When Te substituting for As (site 1 of 5) in In7AlAs5Sb3 (Pm) (1 in 10) is calculated with HSE06, the calculated occupied-unoccupied gap is 0.000 eV.

When a phosphorus dopant on an oxygen site (site 1 of 2) in La3YO6 (R-3) (1 in every 24 substituted) is calculated with DD-r²SCANH, the calculated occupied-unoccupied gap is 2.659 eV, the net magnetic moment of the simulation cell (spin only) is 1 Bohr magnetons and the maximum local spin moment is 0.554 Bohr magnetons.

We ran vdW-DF-cx on a tin dopant on an indium site (site 3 of 4) in In3AsSb2 (P-4m2) (1 in every 12 substituted) and found that its calculated occupied-unoccupied gap is 0.000 eV.

When a gold dopant on a titanium site in TiS2 (I4_1/amd) (1 in every 8 substituted) is calculated with GFN1-xTB (tight binding), the calculated occupied-unoccupied gap is 0.000 eV.

We ran r2SCAN on a neutral silicon vacancy defect (next to 1 Ge and 3 Si) in ordered Sn0.0625Ge0.0625Si0.875 (I-4m2) (supercell of 32 atoms) and found that its calculated occupied-unoccupied gap is 0.000 eV.

When ZrTi3C2Se2 (P3m1) is calculated with optPBE-vdW, the calculated occupied-unoccupied gap is 0.000 eV.

We ran PBEsol on a cobalt dopant on a lithium site in NaLiZnO2 (C2/m) (1 in every 6 substituted) and found that its calculated occupied-unoccupied gap is 0.000 eV.

When a vanadium dopant on a gallium site in rhombohedral LaGaO3 (R-3c) (1 in every 8 substituted) is calculated with HSE06, the calculated occupied-unoccupied gap is 3.083 eV, the net magnetic moment of the simulation cell (spin only) is 2 Bohr magnetons and the maximum local spin moment is 1.816 Bohr magnetons.

When a palladium dopant on a silicon site (site 6 of 8) in 24R-SiC (3.12% Pd-doped) is calculated with GFN1-xTB (tight binding), the calculated occupied-unoccupied gap is 0.115 eV.

We ran HSE06 on a neutral indium vacancy defect (site 3 of 3) in ordered In0.5Al0.5P (Pmm2) (supercell of 24 atoms) and found that its calculated occupied-unoccupied gap is 0.000 eV.

When a silver dopant on a zinc site (site 3 of 4) in BeZn4S3Te2 (R3m) (25% Ag-doped) is calculated with mTASK, the calculated occupied-unoccupied gap is 0.000 eV.

We ran PBEsol on a zinc dopant on an aluminum site (site 2 of 2) in InGaAlSb3 (Pm) (1 in every 4 substituted) and found that its calculated occupied-unoccupied gap is 0.000 eV.